Computed values

HSE06 hybrid DFT predicts that LaFeIrAsP in No. 21 (remark: without LO-TO splitting) has a maximum zone-center phonon frequency (no LO-TO splitting) of 438 cm⁻¹.

DFT (PBEsol) gives Sr3PbS4 in P4/mmm (on the lattice of Sr3CaS4) a mh* (harmonic average over directions) of 0.202 m_e, a modulus of rigidity (Hill average) of 34.14 GPa, an aggregate Young's modulus Y (VRH) of 86.57 GPa, an elastic tensor component C11 of 106.6 GPa and an elastic tensor component C12 of 57.82 GPa.